DFT results

compound	system	method	remark	result
reaction Ni(dmap)2(g) + SiH2Cl2(g) → NiSi(s) + 2 CH3N(CH3)CH2C(CH3)O(g) + H2(g) + 2 HCl(g)	dmap: 1-dimethylamino-2-propoxide	optB88-vdW//rev-vdW-DF2	this method missed its lab check, putting depositions too far uphill	electronic energy of reaction 1.74 eV; Δ_rG at 200 °C, p_i = 1 bar for every gas -1.08 eV; Δ_rG at 300 °C, p_i = 1 bar for every gas -1.59 eV; Δ_rG at 400 °C, p_i = 1 bar for every gas -2.10 eV
HF/H₃PO₄-induced Si–O scission in Si(OH)₃-OSiH₃ (a cluster mimicking SiO₂) in aqueous medium	3 more waters included explicitly, 1 mol dm⁻³ etchant with its components already associated, proceeds associatively	r2SCAN-D4/SMD//B3LYP-D4	this method missed its lab check	effective activation Gibbs energy at 25 °C (maximum rise above the lowest preceding minimum, reactants included) 43.0 kJ/mol; per-bond log10 TST rate (rate in s⁻¹) for 1 M preassociated etchant at T = 25 °C 5.3
amorphous Si₃N₄, surface groups: 4.3 NH₂/nm² + 4.3 NH/nm²	reaction [C5H7O2]* + Mo(cht)(CO)3 → [C5H7O2]Mo(cht)(CO)2* + CO (Mo(cht)(CO)3 = tricarbonyl(cycloheptatriene)molybdenum) at a full inhibitor layer of acetylacetone (enol) (bound by Hacac + NH2* → C5H7O2* + NH3; 3.4 per nm²), less one molecule per cell,, lateral cell area 1.16 nm², under 10 Pa of gas	transition-state theory on optB88-vdW//r2SCAN+rVV10	not checked against measurements; an unconfirmed saddle; its edge-sharing tetrahedra may be unusually reactive; one patch of a glass that a learned potential made; the slab has a lower form; with estimated vibrations	Arrhenius parameter E_a for the rate constant from the adsorbed state at 250 °C 1.56 eV; log10 of the first-order rate constant for reaction of the adsorbed species, in s⁻¹, at 250 °C -1.7; log10 of the back-reaction rate constant in s⁻¹ at 250 °C 8.5; log10 γ (γ = reaction probability per collision) at 250 °C -10.6
c-Ge (Fd-3m) containing 1.4×10²¹ Sb atoms per cm³ on lattice sites (3.12 at.%)	regularly spaced neutral dopants, constrained to the pristine r2SCAN cell, no SO coupling, CBM assigned to the L point	r2SCAN	the same calculation in HSE06 missed its lab check; the band edge that is followed isn't the host's outermost in this method	theoretical Δ(E_C − E_V) on doping for the host-like band edges 0.008 eV
reaction of adsorbed Mo(NH₂)F₂ to form adsorbed Mo(HF)(NH)F at the molybdenum/nitrogen-terminated (001) face of beta-phase Mo₂N	-	rev-vdW-DF2	-	nitrogen-hydrogen distance in the activated complex (bond being broken) 1.60 angstrom; forming F-H bond distance at the TS 1.02 angstrom; magnitude of the TS imaginary frequency with the slab atoms held fixed 92 1/cm; net QTAIM charge on the adsorbate in the transition state -0.71 e; ZPE correction to E_a,fwd -0.13 eV
gas-phase reaction Al(NEtMe)3 → Al(NHMe)(NEtMe)2 + C2H4	-	PBE0-D3(BJ)	not checked against measurements	ΔH^‡(298 K), single step 276.3 kJ/mol; ΔS‡ (298 K, 1 bar), one step 3 J/(mol K)
calcium- and hafnium-codoped wurtzite AlN, with 4.17% and 4.17% of cation sites occupied, respectively	0 GPa, Al₄₄Ca₂Hf₂N₄₈ quasirandom supercell, single configuration	r2SCAN	-	ε_11^S (static, ⊥ c) 8.21; static dielectric tensor component ε_33 at fixed strain 10.13
gaseous MoCl2(OEt)	name: dichloro(ethoxo)molybdenum	ωB97M-V//ωB97X-D3(BJ)	-	contribution of molybdenum 4d atomic orbitals to the molecular orbital that loses an electron on vertical ionization 72 %; contribution of chlorine 3p atomic orbitals to the molecular orbital that loses an electron on vertical ionization 10 %; contribution of oxygen 2p atomic orbitals to the molecular orbital that loses an electron on vertical ionization 10 %; root-mean-square (RMS) radius of the orbital from which the electron is removed in vertical ionization 1.5 angstrom